DFT results

compound, space group, case, method, WF [eV]
LuNiGe, "Pnma, no. 62", "(100) face, spin-paired calculation", DFT-r2SCAN, 2.7
L12 MgPt3, -, (110) face, DFT-r2SCAN, 4.7
RaNbO3, P63/mmc, (11-22) surface, r²SCAN+rVV10, 2.7
AsTe, "Fm-3m, no. 225", (311) face, r²SCAN+rVV10, 4.4
Y2CuAl3, P63/mmc, (11-22) surface, DFT-r2SCAN, 3.5
La2NS, "R-3m, no. 166", (01-15) face, DFT-r2SCAN, 1.9
TaIr7, Fm-3m, (110) surface, DFT-r2SCAN, 4.8
CaIrZn, Cmcm, (001) surface, DFT-r2SCAN, 3.6
PtIn, "P213, no. 198", (110) face, DFT-r2SCAN, 4.3
RhPt3Sb4, "P-3m1, no. 164", (10-11) face, DFT-r2SCAN, 4.7
BaNi2Ge2, I4/mmm, "(102) surface, no spin", r²SCAN+rVV10, 3.9
CaLaSbO, "P4/nmm, no. 129", (001) face, r²SCAN+rVV10, 3.6
Pd2CuSb, "Fm-3m, no. 225", (110) face, DFT-r2SCAN, 4.7
NaCu2Si2, "I4/mmm, no. 139", (103) face, DFT-r2SCAN, 3.9
NiAs-type PtSn, P63/mmc, (11-20) surface, DFT-PBEsol, 4.7
HfPt5Si, "P4/mmm, no. 123", (111) face, DFT-r2SCAN, 5.0